Computed values

Ag2Ga2TeS3 in C2 by DFT (r2SCAN) => gap slope with pressure 56.4 meV/GPa, calculated gap slope with log volume -3.32 eV, calculated least direct gap slope with log volume -3.32 eV, hydrostatic bulk modulus 58.9 GPa
Sr5Sn2P6 in Pbam by r2SCAN+rVV10 shifted to the HSE06 gap => refractive index at 589 nm (along a) 3.33, refractive index at 589 nm (along b) 3.42, refractive index at 589 nm (along c) 3.43
C15H18F2O4 in P21 by r2SCAN+rVV10 => electron density of states mass 11 m_e, effective density of conduction states at 300 K 9.2e+20 per cm³, distance to the next conduction band 0.00 eV, hole mass 8.0 m_e, hole density of states mass 5.7 m_e, effective density of valence states at 300 K 3.4e+20 per cm³
MgMnGa2 in P4/mmm by DFT (r2SCAN) => quadrupole coupling size (Mn) 7.22 MHz, highest NQR line (Mn) 2.17 MHz, field gradient Vzz (Ga) -4.06 ×10²¹ V/m², field gradient's asymmetry (Ga) 0.63, quadrupole coupling size (Ga) 16.8 MHz, highest NQR line (Ga) 8.93 MHz
Yb4AmO(BO3)3 in Cm by DFT (r2SCAN) => states at the Fermi level 0.90 per eV per atom
MnSn5Se6 in C2/m by r2SCAN+rVV10 => elastic constant (C44) 44.3 GPa, elastic constant (C55) 45.6 GPa, elastic constant (C66) 26.6 GPa, elastic constant (C15) -19.9 GPa, elastic constant (C25) 20.5 GPa, elastic constant (C35) 0.6 GPa
BaAuAlSn2 in I4mm by DFT (r2SCAN) => states at Fermi level with spin-orbit coupling 0.33 per eV per atom
Y2PtCu3Ge4 in P-4m2 by DFT (r2SCAN) => electrons per atom (filled shells, Y 4d) 2.1, band centre from the Fermi level (filled shells, Y 4d) -2.79 eV, electrons per atom (filled shells, Pt 5d) 9.0, band centre from the Fermi level (filled shells, Pt 5d) -3.95 eV, electrons per atom (filled shells, Cu 3d) 9.7, band centre from the Fermi level (filled shells, Cu 3d) -3.76 eV